Simulation summary

Crystal & Space group & Case & Functional & Remark & Result \\
\hline
amorphous In2O3 & - & In atom (with a share of the trapped electrons; neighbours O at 2.10, 2.12, 2.18 and 2.30 Å; nearest metal In at 2.87 Å; 5.38 Å from the defect) at interstitial H (charge -1; as a hydroxyl; nearest metals In at 2.6 Å, In at 2.7 Å, In at 3.0 Å, In at 3.1 Å and In at 3.2 Å) & r²SCAN ΔSCF & not checked against measurements; a learned potential made the glass; it may ionize in a larger cell; metals trap two of the electrons, and in HSE06 such forms are almost never as stable as charge +1; includes a lasting rearrangement of the glass; without the cell's charged background, about 0.2 eV higher per unit of positive charge & core-level In 3d binding-energy shift (relative to its element's mean in the defect-free film) -0.36 eV \\
amorphous InGaZnO4 cooled from the melt at 270 K/ps & - & In atom (with a share of the trapped electrons; neighbours O at 2.06, 2.15 and 2.23 Å; nearest metal Ga at 2.57 Å; 3.79 Å from the defect) at interstitial H (charge -1; as a hydroxyl; nearest metals Zn at 2.6 Å, Zn at 2.7 Å, Zn at 2.8 Å, In at 2.9 Å and In at 3.3 Å) & HSE06 ΔSCF on r²SCAN geometries & not checked against measurements; a learned potential made the glass; metals trap two of the electrons, and in HSE06 such forms are almost never as stable as charge +1; includes a lasting rearrangement of the glass; without the cell's charged background, about 0.2 eV higher per unit of positive charge & core-level In 3d binding-energy shift (relative to its element's mean in the defect-free film) -0.18 eV \\
amorphous In-Ga-Zn oxide (In:Ga:Zn = 5:1:6) & - & In atom (neighbours O at 2.02, 2.05, 2.13 and 2.13 Å; nearest metal Zn at 3.04 Å; 2.29 Å from the defect) at an O vacancy (charge +2; the missing O was bonded to 1 In, 1 Ga and 2 Zn; nearest metals Zn at 2.0 Å, Ga at 2.1 Å, In at 2.3 Å, Zn at 2.8 Å and Zn at 3.0 Å) & HSE06 ΔSCF on r²SCAN geometries & not checked against measurements; a learned potential made the glass; without the cell's charged background, about 0.2 eV higher per unit of positive charge & core-level In 3d binding-energy shift (relative to its element's mean in the defect-free film) 0.58 eV \\
CuAu-I ordered GaInAs2 & P-4m2 & Ga vacancy (VGa), In and Ga in alternate (001) planes (the real alloy is mostly random), charge -3, atom: In with 4 As at 2.59 to 2.66 Å, 4.1 Å from the defect & r²SCAN ΔSCF & such values missed their lab check, which had only other elements; one k-point can split like atoms by about 0.3 eV & core-level In 3d binding-energy shift (relative to the perfect crystal) -0.74 eV; initial-state part of the In 3d shift (relative to the perfect crystal) -0.73 eV; final-state (screening) part of the In 3d shift (relative to the perfect crystal) -0.01 eV \\
Al2O3/cation-terminated In0.5Ga0.5As(001) & - & In atom (bonded to 3 O at 2.09 to 2.35 Å and 2 As at 2.66 to 2.84 Å; 0.2 Å into the In0.5Ga0.5As from the interface) in a stack & PBEsol ΔSCF on HSE06 geometries & atoms' shifts narrowly missed their lab check; one small model of the interface; the alloy is an ordered stand-in & core-level In 3d binding-energy shift (relative to the mean line inside the In0.5Ga0.5As) 0.22 eV; initial-state part of the In 3d shift (relative to the mean line inside the In0.5Ga0.5As) -0.15 eV; final-state (screening) part of the In 3d shift (relative to the mean line inside the In0.5Ga0.5As) 0.37 eV \\
amorphous In-Ga-Zn oxide (In:Ga:Zn = 2:2:1) & - & In atom (neighbours O at 2.07, 2.08, 2.09, 2.20 and 2.23 Å; nearest metal Ga at 2.95 Å; 3.64 Å from the defect) at interstitial H (charge +1; as a hydroxyl; nearest metals In at 2.4 Å, In at 2.6 Å, Ga at 2.7 Å, In at 3.1 Å and In at 3.3 Å) & r²SCAN ΔSCF & not checked against measurements; a learned potential made the glass; includes a lasting rearrangement of the glass; without the cell's charged background, about 0.2 eV higher per unit of positive charge & core-level In 3d binding-energy shift (relative to its element's mean in the defect-free film) 0.17 eV \\
amorphous oxide with a metal composition of In:Ga:Zn = 1:1:4 & - & In atom (with a share of the trapped electrons; neighbours O at 2.10, 2.33 and 2.34 Å; nearest metal Zn at 3.21 Å; 2.38 Å from the defect) at interstitial H (charge -1; as a hydroxyl; nearest metals In at 2.4 Å, Zn at 2.5 Å, In at 2.6 Å, Zn at 2.6 Å and Ga at 3.5 Å) & HSE06 ΔSCF on r²SCAN geometries & not checked against measurements; a learned potential made the glass; it may ionize in a larger cell; metals trap two of the electrons, and in HSE06 such forms are almost never as stable as charge +1; without the cell's charged background, about 0.2 eV higher per unit of positive charge & core-level In 3d binding-energy shift (relative to its element's mean in the defect-free film) -0.86 eV \\
amorphous In-Zn oxide (In:Zn = 1:1) & - & In atom (with a share of the trapped electrons; neighbours O at 2.09, 2.15, 2.38 and 2.54 Å; nearest metal Zn at 2.61 Å; 3.06 Å from the defect) at interstitial H (charge -1; as a hydroxyl; nearest metals In at 2.7 Å, In at 2.7 Å, In at 2.9 Å, In at 3.1 Å and Zn at 3.1 Å) & HSE06 ΔSCF on r²SCAN geometries & not checked against measurements; a learned potential made the glass; it may ionize in a larger cell; metals trap two of the electrons, and in HSE06 such forms are almost never as stable as charge +1; includes a lasting rearrangement of the glass; without the cell's charged background, about 0.2 eV higher per unit of positive charge & core-level In 3d binding-energy shift (relative to its element's mean in the defect-free film) -0.46 eV \\
amorphous oxide of In and Ga in the atomic ratio 2:1 & - & In atom (with a share of the trapped electrons; neighbours O at 2.10, 2.15, 2.25 and 2.27 Å; nearest metal Ga at 2.60 Å; 4.53 Å from the defect) at interstitial H (charge -1; as a hydroxyl; nearest metals Ga at 2.4 Å, In at 2.7 Å, In at 2.8 Å, In at 2.8 Å and In at 3.2 Å) & LAK ΔSCF on r²SCAN geometries & not checked against measurements; a learned potential made the glass; it may ionize in a larger cell; metals trap two of the electrons, and in HSE06 such forms are almost never as stable as charge +1; without the cell's charged background, about 0.2 eV higher per unit of positive charge & core-level In 3d binding-energy shift (relative to its element's mean in the defect-free film) -0.61 eV \\
amorphous oxide of In and Zn in the atomic ratio 1:2 & - & In atom (with a share of the trapped electrons; neighbours O at 2.14, 2.19, 2.31 and 2.33 Å; nearest metal Zn at 2.87 Å; 5.55 Å from the defect) at interstitial H (charge -1; as a hydroxyl; nearest metals Zn at 2.4 Å, Zn at 2.5 Å, In at 2.6 Å, In at 2.6 Å and In at 2.8 Å) & r²SCAN ΔSCF & not checked against measurements; a learned potential made the glass; it may ionize in a larger cell; metals trap two of the electrons, and in HSE06 such forms are almost never as stable as charge +1; includes a lasting rearrangement of the glass; without the cell's charged background, about 0.2 eV higher per unit of positive charge & core-level In 3d binding-energy shift (relative to its element's mean in the defect-free film) -0.46 eV \\
amorphous In-Ga oxide (In:Ga = 1:2) & - & In atom (neighbours O at 2.14, 2.14, 2.18, 2.34, 2.59 and 2.60 Å; H at 1.90 Å; nearest metal In at 3.09 Å; 1.9 Å from the defect) at an O vacancy holding one H (charge +1; as H on metal; the missing O was bonded to 4 In; nearest metals In at 2.1 Å, In at 2.2 Å, In at 2.3 Å, Ga at 3.3 Å and In at 3.6 Å) & HSE06 ΔSCF on r²SCAN geometries & not checked against measurements; a learned potential made the glass; without the cell's charged background, about 0.2 eV higher per unit of positive charge & core-level In 3d binding-energy shift (relative to its element's mean in the defect-free film) 0.64 eV \\
amorphous oxide with a metal composition of In:Ga:Zn = 10:1:1 & - & In atom (neighbours O at 2.04, 2.08, 2.23, 2.23, 2.27 and 2.52 Å; nearest metal In at 3.11 Å), defect-free, melt-quenched sample 3 & HSE06 ΔSCF on r²SCAN geometries & not checked against measurements; a learned potential made the glass & core-level In 3d binding-energy shift (relative to its element's mean in the defect-free film) -0.15 eV \\